Q: What does r2SCAN meta-GGA give for an O atom (bonded to 3 In; 3.74 Å from the defect) at an O vacancy holding one H (charge -1; as H on metal; the missing O was bonded to 1 In, 1 Ga and 2 Zn; nearest metals Zn at 1.9 Å, Ga at 1.9 Å, In at 2.3 Å, Zn at 2.4 Å and Ga at 3.5 Å) in low-density amorphous structure of InGaZnO4 at 5.53 grams per cubic centimetre (remark: not checked against measurements; a learned potential made the glass; it may ionize in a larger cell; metals trap two of the electrons, and in HSE06 such forms are almost never as stable as charge +1; without the cell's charged background, about 0.2 eV higher per unit of positive charge; with the core hole its sign may differ)?
A: The O 1s binding energy shift without final-state effects, relative to the O average in the defect-free film is -0.32 eV and the O 1s binding energy shift without final-state effects, relative to the same atom in the absence of the defect is -0.21 eV.

Task: estimate the r2SCAN meta-GGA result for beryllium on the silicon site in alpha-quartz SiO2 (P3_221) (charge -2, atom: Si with 4 O at 1.56 to 1.65 Å, 3.0 Å from the defect).
Answer: QTAIM atomic charge of Si in the ground state 3.20 e and Bader charge difference Δq of Si (defective minus pristine crystal) -0.03 e